Simulation summary

With HSE06 hybrid DFT, we obtain for Al(CN2)F (space group Pmmm) an ion-clamped dielectric constant of 2.87, a lowest optical phonon frequency at Γ of 251 cm⁻¹ and a max. Gamma-point phonon frequency (incl. LO/TO splitting) of 2382 cm⁻¹.
Calculations on LiCu2NbS4 (space group P-42m) with r2SCAN meta-GGA yield an ion-clamped dielectric constant of 5.83.
With r2SCAN meta-GGA, we obtain for ZnAl2SiP4 (space group P2221) an ion-clamped dielectric constant of 8.28.
Calculations on PbPd(CN)4 (space group P2/c) with r2SCAN meta-GGA yield an ion-clamped dielectric constant of 3.56.
With r2SCAN meta-GGA, we obtain for ScTa3N6 (space group R-3) an ion-clamped dielectric constant of 9.67, a lowest optic-mode frequency ω_opt,min of 101 cm⁻¹, a max. Gamma-point phonon frequency (incl. LO/TO splitting) of 824 cm⁻¹, a largest principal refractive index of 3.19 and a maximum principal value of the scandium Born effective charge tensor of 6.04 e.
Calculations on CuInGeS4 (space group I-4) with r2SCAN meta-GGA yield an ion-clamped dielectric constant of 7.12.
With r2SCAN meta-GGA, we obtain for zinc silicate (Zn2SiO4) (space group I-42d) an ion-clamped dielectric constant of 3.22, a lowest optical phonon frequency at Γ of 104 cm⁻¹ and a max. Gamma-point phonon frequency (incl. LO/TO splitting) of 991 cm⁻¹.
With r2SCAN meta-GGA, we obtain for ZrSn2S6 (space group P-3m1) an ion-clamped dielectric constant of 6.63, a lowest optic-mode frequency ω_opt,min of 16 cm⁻¹, a max. Gamma-point phonon frequency (incl. LO/TO splitting) of 357 cm⁻¹, a largest principal refractive index of 2.79 and a maximum principal value of the zirconium Born effective charge tensor of 6.74 e.
Calculations on CaMg2Sb2 (space group P-3m1) with r2SCAN meta-GGA yield an ion-clamped dielectric constant of 8.89, a lowest optical phonon frequency at Γ of 80 cm⁻¹, a max. Gamma-point phonon frequency (incl. LO/TO splitting) of 262 cm⁻¹ and a mean polar phonon frequency of 164 cm⁻¹.
Calculations on TaWO5(ClO2) (space group P-1) with r2SCAN meta-GGA yield an ion-clamped dielectric constant of 4.48.
Calculations on La2AsO4(N3) (space group C2/m) with r2SCAN meta-GGA yield an ion-clamped dielectric constant of 3.53.
Calculations on NaAs4O6I (space group P6/mmm) with r2SCAN meta-GGA yield an ion-clamped dielectric constant of 4.10.
Experiment gives WS2 (R3m) an electronic permittivity of 19 (3R, in the basal plane, 298 K, derived from reflectance at 0.83 um). Calculations on 3R-WS2 (space group R3m) with r2SCAN meta-GGA yield an ion-clamped dielectric constant of 10.71.
Calculations on calcium pyroniobate (Ca2Nb2O7) (space group Pna21) with r2SCAN meta-GGA yield an ion-clamped dielectric constant of 4.91, a lowest optical phonon frequency at Γ of 36 cm⁻¹, a max. Gamma-point phonon frequency (incl. LO/TO splitting) of 891 cm⁻¹, an ionic contribution to the static dielectric constant of 122.8 and a mean polar phonon frequency of 63 cm⁻¹.
With r2SCAN meta-GGA, we obtain for Ho5O7Cl (space group R-3m) an ion-clamped dielectric constant of 3.91.
With r2SCAN meta-GGA, we obtain for aluminum tantalate (AlTaO4) (space group Cmmm) an ion-clamped dielectric constant of 4.27, a lowest optical phonon frequency at Γ of 101 cm⁻¹, a max. Gamma-point phonon frequency (incl. LO/TO splitting) of 860 cm⁻¹ and a mean polar phonon frequency of 127 cm⁻¹.